Computed values

When Zr4NbHgCdTlB8 in P3m1 is calculated with r2SCAN meta-GGA, the atomic volume is 13.2 A^3/atom.

We ran r2SCAN meta-GGA on NbAu3 in I4/mmm and found that its ΔEf is -0.04 eV per atom.

When Na3Mo3Sb2As in P2_1/m is calculated with HSEsol, the theoretical band gap is 0.23 eV.

We ran r2SCAN meta-GGA on Ba4Zn4Ge19 in I-42m and found that its incompressibility is 60 GPa.

When ZnNi(CN)4 in P4_2/mcm (without spin polarization) is calculated with r2SCAN meta-GGA, the density is 2.13 g/cc and the E_coh is 5.41 eV per atom.

When BaNb2O4 in P212121 is calculated with r2SCAN meta-GGA, the net spin moment is 0.00 μB per atom.

We ran r2SCAN meta-GGA on BaNi2P4 in Fddd and found that its density is 5.17 g/cc, its decomposition energy ΔEd (compound minus competing phases) is 25 meV atom⁻¹, its E_coh is 4.29 eV per atom and its density of states at the Fermi level is 0.37 per eV per atom.

When Cu2AlO2(BO3) in P2_1/c is calculated with HSE06 hybrid DFT, the theoretical band gap is 3.85 eV.